{"formula": "tetragonal ordered Zr0.8Ti0.2Mg", "sg": "P4/mmm, tetragonal", "xc": "DFT-r2SCAN", "formation energy [eV per atom]": 0.11}
{"formula": "monoclinic TeAsBr", "sg": "P21/m, monoclinic", "xc": "r2SCAN+D3(BJ)", "formation energy [eV per atom]": -0.32}
{"formula": "trigonal Ba6NiAg", "sg": "P-31c, trigonal", "xc": "DFT-PBEsol", "formation energy [eV per atom]": -0.03}
{"formula": "rhombohedral PtMnO2", "sg": "R-3m, rhombohedral", "xc": "RPA@r2SCAN", "formation energy [eV per atom]": -1.28}
{"formula": "orthorhombic MgLa2O4", "sg": "Cmce, orthorhombic", "xc": "vdW-DF2", "formation energy [eV per atom]": -3.66}
{"formula": "trigonal Au4Ga3P3", "sg": "P3m1, trigonal", "xc": "DFT-PBEsol", "formation energy [eV per atom]": 0.05}
{"formula": "trigonal Sn4GeS4Se6", "sg": "P3m1, trigonal", "xc": "DFT-r2SCAN", "remark": "doubtful: it includes the strain energy of another functional's geometry", "formation energy [eV per atom]": -0.38}
{"formula": "triclinic C20H46N2O2Zn2", "sg": "P-1, triclinic", "xc": "DFT (LDA)", "remark": "doubtful: it includes the strain energy of another functional's geometry", "formation energy [eV per atom]": -0.27}
{"formula": "rhombohedral Ir3InB", "sg": "R-3m, rhombohedral", "xc": "DFT-PBEsol", "formation energy [eV per atom]": -0.14}
{"formula": "tetragonal HfTa4MoSi4", "sg": "P4/m, tetragonal", "xc": "DFT-PBEsol", "formation energy [eV per atom]": -0.60}
{"formula": "rhombohedral Y4Al3N7", "sg": "R3m, rhombohedral", "xc": "PET-OMAD-S (machine-learned potential)", "formation energy [eV per atom]": -1.45}
{"formula": "monoclinic BaCF", "sg": "C2/m, monoclinic", "xc": "DFT-r2SCAN", "formation energy [eV per atom]": -2.19}
{"formula": "monoclinic HfTaS2Se2", "sg": "C2/m, monoclinic", "xc": "LAK", "remark": "doubtful: it includes the strain energy of another functional's geometry", "formation energy [eV per atom]": -1.27}
{"formula": "tetragonal Fe5Co2Sn", "sg": "I4/mmm, tetragonal", "xc": "DFT (LDA)", "remark": "doubtful: it includes the strain energy of another functional's geometry", "formation energy [eV per atom]": 0.14}
{"formula": "triclinic C38H52N2O2", "sg": "P-1, triclinic", "xc": "r2SCAN+D3(BJ)", "formation energy [eV per atom]": -0.17}
{"formula": "orthorhombic Rb2MgPo2", "sg": "Ibam, orthorhombic", "xc": "DFT-PBEsol", "formation energy [eV per atom]": -0.85}
{"formula": "rhombohedral MgCd5Se6", "sg": "R3, rhombohedral", "xc": "MACE-MPA-0 (machine-learned potential)", "formation energy [eV per atom]": -0.74}
{"formula": "monoclinic Ga5Al3P6As2", "sg": "Cm, monoclinic", "xc": "rSCAN", "remark": "doubtful: it includes the strain energy of another functional's geometry", "formation energy [eV per atom]": -0.58}
{"formula": "orthorhombic IrTl2AsO8", "sg": "Cmmm, orthorhombic", "xc": "DFT (LDA)", "remark": "doubtful: it includes the strain energy of another functional's geometry", "formation energy [eV per atom]": -1.01}
{"formula": "trigonal Sn3Ge3Se5Te", "sg": "P3m1, trigonal", "xc": "MACE-MPA-0 (machine-learned potential)", "formation energy [eV per atom]": -0.30}
{"formula": "Hf2TeSH2Br2", "sg": "Pm", "xc": "r2SCAN+D3(BJ)", "formation energy [eV per atom]": -1.30}
{"formula": "hexagonal Lu3RuGa2Zn3", "sg": "P-62m, hexagonal", "xc": "PET-OMat-S (machine-learned potential)", "formation energy [eV per atom]": -0.44}
{"formula": "trigonal Pb3FeNb2O9", "sg": "P-3m1, trigonal", "xc": "DFT-r2SCAN", "formation energy [eV per atom]": -2.05}
{"formula": "tetragonal SrCaMgSi7", "sg": "P-4m2, tetragonal", "xc": "PET-OMat-S (machine-learned potential)", "formation energy [eV per atom]": -0.08}
{"formula": "monoclinic Zr2Au4Cd3", "sg": "C2/m, monoclinic", "xc": "PET-MAD-S 1.6 (machine-learned potential)", "formation energy [eV per atom]": -0.39}
{"formula": "HfGeO4", "sg": "P21/c", "xc": "MACE-MPA-0 (machine-learned potential)", "formation energy [eV per atom]": -2.68}
{"formula": "hexagonal V2SiP2S2", "sg": "P-6m2, hexagonal", "xc": "PET-MAD-S 1.6 (machine-learned potential)", "formation energy [eV per atom]": -0.40}
{"formula": "orthorhombic KRbMnF5", "sg": "Pmmm, orthorhombic", "xc": "DFT-r2SCAN", "formation energy [eV per atom]": -3.02}
{"formula": "orthorhombic VCo4Ga3", "sg": "Cmmm, orthorhombic", "case": "Cmmm ordering, 42% unlike pairs", "xc": "r2SCAN+rVV10", "remark": "doubtful: it includes the strain energy of another functional's geometry", "formation energy [eV per atom]": -0.26}
{"formula": "orthorhombic W6S3O", "sg": "Amm2, orthorhombic", "xc": "mBEEF", "remark": "doubtful: it includes the strain energy of another functional's geometry", "formation energy [eV per atom]": -0.09}
{"formula": "orthorhombic MgZr3Ir2NiZn2", "sg": "Amm2, orthorhombic", "xc": "DFT-HSE06", "formation energy [eV per atom]": -0.64}
{"formula": "trigonal In6Ag2Ga", "sg": "P-3m1, trigonal", "xc": "SOGGA", "formation energy [eV per atom]": 0.04}